Computed values

rVV10+SOC run on GdSI in Pmmn finished: net magnetic moment μ = 2.32 μ_B/atom
HISS run on Ta3Nb4Mn in P4/mmm, (110) surface, 6.8 Å film (remark: doubtful: the cells may be in different spin or electronic states, so their differences needn't come from the stated change) finished: net magnetic moment μ = 0.28 μ_B/atom